DFT results

Task: estimate the LAK result for CdSiMoO6 (P312).
Answer: enthalpy of formation -2.22 eV/atom

Q: What does SevenNet-0 (machine-learned potential) give for TiCdO2S (P4/mmm)?
A: The enthalpy of formation is -1.72 eV/atom.

Q: What does SevenNet-0 (machine-learned potential) give for Ca2TiSnO6 (P4/mmm)?
A: The enthalpy of formation is -2.61 eV/atom.

Task: estimate the SevenNet-0 (machine-learned potential) result for Sr2F3Cl (R3m).
Answer: enthalpy of formation -3.55 eV/atom